crystal  symmetry  functional  result
K2 Pu1 Te4 Y1  P2/m, monoclinic  r²SCAN+rVV10  dNN(Y–Te) 3.10 Å; dNN(Pu–Te) 3.15 Å; dNN(K–Te) 3.47 Å
La2PSe  Pmmn  r²SCAN+rVV10  dNN(La–P) 2.93 Å; dNN(La–Se) 3.03 Å
Mn1 N5 Sr6  P63/mcm, hexagonal  DFT (r2SCAN)  dNN(Mn–N) 1.78 Å; dNN(Sr–N) 2.57 Å
YbPuO4  R-3m  DFT (r2SCAN)  dNN(Pu–O) 2.11 Å; dNN(Yb–O) 2.29 Å
Co1 Ni3 Si2  Ibam, orthorhombic  DFT (r2SCAN)  dNN(Ni–Si) 2.22 Å; dNN(Co–Si) 2.23 Å
Br2 Cs7 H2 Sb1  Imm2, orthorhombic  r²SCAN+rVV10  dNN(Cs–H) 2.89 Å; dNN(Cs–Br) 3.40 Å; dNN(Cs–Sb) 4.09 Å
Ba2 Mg12 Zn5  R-3m, rhombohedral  DFT (r2SCAN)  shortest Zn–Zn distance 2.64 Å; dNN(Mg–Zn) 2.86 Å; dNN(Ba–Mg) 3.63 Å
I6 Li1 Na1 U1  P-31c, trigonal  r²SCAN+U  dNN(Li–I) 3.03 Å; dNN(U–I) 3.03 Å; dNN(Na–I) 3.24 Å
Cr4GaAlC2  P-6m2  DFT (r2SCAN)  dNN(Cr–C) 1.98 Å; dNN(Cr–Ga) 2.65 Å; dNN(Cr–Al) 2.67 Å
As1 C1 Hf1 Ti1  P-3m1, trigonal  DFT (r2SCAN)  dNN(Ti–C) 2.23 Å; dNN(Hf–C) 2.30 Å; dNN(Ti–As) 2.59 Å
HfRhIrAl  I-4m2  DFT (r2SCAN)  dNN(Hf–Ir) 2.73 Å; dNN(Hf–Rh) 2.73 Å; dNN(Rh–Al) 2.73 Å
Cu1 Ni1 S4 Sb1  Imma, orthorhombic  DFT (r2SCAN)  dNN(Cu–S) 2.26 Å; dNN(Ni–S) 2.42 Å; dNN(Sb–S) 2.49 Å